We ran DFT-r2SCAN on BaIr2B2C (#139) and found that its formation energy from the elements is -0.21 eV per atom.

When Fe2O3 (#2) is calculated with r2SCAN+U, the formation energy from the elements is -1.64 eV per atom. As measured, Fe2O3 (R-3c) has a formation enthalpy of -825 kJ/mol (dehydrated at 400 C).